First-principles data

Crystal; Case; Method; Remark; Deformation energy of the surface [eV]; Molecular deformation energy on adsorption [eV]; Interaction energy of the strained adsorbate and surface in the distortion/interaction analysis [eV]; Nonlocal dispersion component of E_ads [eV]
BuNH2 adsorbed on amorphous SiO2 with 4.1 F per nm²; coverage 0.69 per nm², intact; r2SCAN+rVV10; "distant slab atoms move, so it may depend on the cell's size; one small patch, and a learned potential made the glass; the surface is metastable, as it has a lower form"; 2.08; 0.05; -3.10; -0.32